r²SCAN+rVV10 predicts that Mg2InSbN4 (Pmn21) has a calculated largest eigenvalue gap in the neighborhood of the Fermi level of 1.498 eV and a calculated gap between the highest occupied and lowest unoccupied levels of 1.498 eV.

hybrid DFT (HSE06) gives Mn substituting for Cd (site 4 of 7) in Cd7SSe2Te4 (Cm) (1 in 14) a calculated largest eigenvalue gap in the neighborhood of the Fermi level of 1.327 eV, a calculated gap between the highest occupied and lowest unoccupied levels of 1.327 eV, a total magnetic moment per cell of 5 Bohr magnetons and a maximum local spin moment of 4.505 Bohr magnetons.

DFT (r2SCAN) predicts that the (11-20) surface of SrGeTeO6 (P312) (7.6 Å film) has an ionization potential (IP) of 7.00 eV.

GAM gives Zn2Al10Ga3P6As9 (P1, No. 1) (close pair) (remark: doubtful: it includes the strain energy of another functional's geometry) a pair interaction energy E_int (negative values indicate attraction) of 0.024 eV.